Computed values

- C54 TiSi2 [Fddd], (100) surface, 6.0 Å film: PBE electronic DOS in a window of about ±0.2 eV centered on the Fermi energy 0.705 states/eV per atom
- tantalum ditelluride (TaTe₂) [P6₃/mmc, #194], 2D form, 5-layer: PBE electronic DOS in a window of about ±0.2 eV centered on the Fermi energy 0.796 states/eV per atom
- Ni₂GeSi [Pmc2₁, #26], (010) slab, film thickness 5.6 Å: BLYP electronic DOS in a window of about ±0.2 eV centered on the Fermi energy 0.639 states/eV per atom
- WGeSi [C2/m, #12]: PBE electronic DOS in a window of about ±0.2 eV centered on the Fermi energy 0.163 states/eV per atom
- dhcp Pd [P63/mmc], (0001) surface, 11.3 Å film: PBE electronic DOS in a window of about ±0.2 eV centered on the Fermi energy 2.377 states/eV per atom
- FeTaSe4 [Cm], sheet, 4 layers: optB88-vdW (remark: doubtful) electronic DOS in a window of about ±0.2 eV centered on the Fermi energy 0.298 states/eV per atom
- TiNiSi₂ [Pmn2₁, #31], (100) slab, film thickness 9.5 Å: PBE electronic DOS in a window of about ±0.2 eV centered on the Fermi energy 0.488 states/eV per atom
- TiIrO₄ [P2₁/c, #14], (010) slab, film thickness 7.3 Å: PBEsol electronic DOS in a window of about ±0.2 eV centered on the Fermi energy 0.438 states/eV per atom